Simulation summary

Within GGA-PBEsol, rhombohedral HfSiC2 (#160) (remark: doubtful) is found to have an average ε_∞ of 12.39 and a mean long-wavelength refractive index of 3.520.